Computed values

Calculations on the (111) face of Ti2MnB2 in P4/mbm (no spin) with r²SCAN yield an E_vac − EF of 4.17 eV.
Calculations on the (001) face of TaNb2VTe8 in P-1 with r²SCAN yield an E_vac − EF of 4.94 eV.
Calculations on the (10-1) face of La3Cu2 in C2/m with r²SCAN yield an E_vac − EF of 2.56 eV.
Calculations on the (103) face of Tb3As2S in Immm with r²SCAN+rVV10 yield an E_vac − EF of 3.08 eV.
Calculations on the (010) face of Ca2ScO3 in Immm with r²SCAN+rVV10 yield an E_vac − EF of 3.15 eV.
Calculations on the (01-12) face of Mn2Co3Al in P-3m1 with r²SCAN yield an E_vac − EF of 3.95 eV.
Calculations on the (21-31) face of Ho2FeAl3 in R-3m with r²SCAN+rVV10 yield an E_vac − EF of 3.55 eV.
With r²SCAN, we obtain for the (101) face of BaMg4Ag in Pmma an E_vac − EF of 2.82 eV.
Calculations on the (111) face of Sc2NiAs in P21/m (no spin) with GGA-PBEsol yield an E_vac − EF of 3.71 eV.
With r²SCAN, we obtain for the (101) face of Y2S in P4/nmm an E_vac − EF of 3.36 eV.
With r²SCAN, we obtain for the (120) face of Ta3P in P42/n an E_vac − EF of 4.06 eV.
Calculations on the (10-1) face of MgIrO4 in P21/c with r²SCAN yield an E_vac − EF of 6.26 eV.
Calculations on the (130) face of tantalum monoboride in Cmcm with r²SCAN yield an E_vac − EF of 4.67 eV. In experiments on TaB (Cmcm), the work function is 2.9 eV.
With r²SCAN+rVV10, we obtain for the (101) face of HfWSi in Pnma an E_vac − EF of 3.93 eV.
Calculations on the (100) surface of PrZnGa3 in I-4m2 with r²SCAN yield an E_vac − EF of 4.07 eV.
With r²SCAN, we obtain for the (010) surface of W3B2 in Cmmm an E_vac − EF of 4.71 eV.